First-principles data

* otherwise H-covered Si(001)-2×1, reaction GeH4(g) → GeH3* + H* (dissociative adsorption) at neighbouring atoms of two dimers in one row (bare Si and bare Si), 2.36 nm² cell: r2SCAN+rVV10 product-state bond length of the newly formed Ge–Si bond 2.37 angstrom, product-state bond length of the newly formed H–Si bond 1.49 angstrom